Computed values

Within PBEsol, Si: the Si(001) surface with 1 C and 2 O added, structure 87b60c is found to have an energy from the start of 0.68 eV.